DFT results

| formula | space group | case | functional | result |
|---|---|---|---|---|
| PbGe5P6 | Cm | - | r2SCAN+D3(BJ) | DOS near EF (about ±0.4 eV) 0.080 states/eV per atom |
| AlCd | P-3m1 | 2 + 2 superlattice | MS0 | DOS near EF (about ±0.4 eV) 0.330 states/eV per atom |
| Mg3ZrTi2Pd6 | Immm | - | HSE06 | DOS near EF (about ±0.4 eV) 0.581 states/eV per atom; mixing enthalpy with respect to Fm3̄m MgZrPd₂ and Fm3̄m MgTiPd₂ 3.364 meV per atom |
| ordered SnSi₀.₅Ge₀.₅Se₃ | R3, #146 | - | PBEsol | DOS near EF (about ±0.4 eV) 0.397 states/eV per atom; isotropic shear modulus μ (Hill approximation) 16.17 GPa; E_VRH 43.81 GPa; maximum zone-centre vibrational frequency of the computational cell 291.5 1/cm; mixing enthalpy with respect to R3̄ SnGeSe₃ and R3̄ SnSiSe₃ 7.393 meV per atom; VRH Poisson's ratio 0.354 |
| ordered MnAlSi₀.₇₅Ge₀.₂₅ | I4mm, #107 | - | HSE06 | DOS near EF (about ±0.4 eV) 0.301 states/eV per atom; spin polarization near the Fermi level -32.94 %; highest spin magnetic moment among all atomic sites 3.653 μB |
| Cu₄InAu₃Sn₄ | I4̄2m, #121 | - | LAK | DOS near EF (about ±0.4 eV) 0.326 states/eV per atom |
| Pt2PdAl | Fmmm | - | HSE06 | DOS near EF (about ±0.4 eV) 0.403 states/eV per atom |
| Ta₂NbN₃ | P6̄2c, #190 | - | HSE03+SOC | DOS near EF (about ±0.4 eV) 0.094 states/eV per atom |
| BiGaAlAs3 | C2221 | - | r²SCAN | DOS near EF (about ±0.4 eV) 0.158 states/eV per atom |
| Pd2PtSn | P4/mmm | - | revTPSS | DOS near EF (about ±0.4 eV) 0.361 states/eV per atom |
| Y₆C₃Se₂S | C2/m, #12 | at p = 3 GPa | LDA | DOS near EF (about ±0.4 eV) 0.154 states/eV per atom |
| ordered W₀.₅Mo₀.₅Si₂C₃ | P3m1, #156 | - | rev-vdW-DF2 | DOS near EF (about ±0.4 eV) 0.326 states/eV per atom |
| Zr₄Co₄ZnAg | C2/m, #12 | - | LDA | DOS near EF (about ±0.4 eV) 0.946 states/eV per atom |
| In₇N₃As₃Sb | Imm2, #44 | uniaxially strained by -2.4% along [001], zero transverse strain | PBEsol | DOS near EF (about ±0.4 eV) 0.154 states/eV per atom; energy relative to the unstrained structure 3.607 meV per atom; stress along the uniaxial loading direction (positive for tension) -2.143 GPa |
| MnCoNi10 | C2/m | - | HSE06 | DOS near EF (about ±0.4 eV) 0.334 states/eV per atom; spin polarization near the Fermi level -38.81 %; highest spin magnetic moment among all atomic sites 3.962 μB; mixing enthalpy with respect to Cmmm MnNi₅ and Cmmm CoNi₅ 22.13 meV per atom |
| Ca₂EuZn₂Ga | I4/mmm, #139 | - | PBEsol | DOS near EF (about ±0.4 eV) 1.289 states/eV per atom; spin polarization near the Fermi level 53.73 %; isotropic shear modulus μ (Hill approximation) 26.37 GPa; E_VRH 64.92 GPa; maximum zone-centre vibrational frequency of the computational cell 191.6 1/cm; highest spin magnetic moment among all atomic sites 6.745 μB |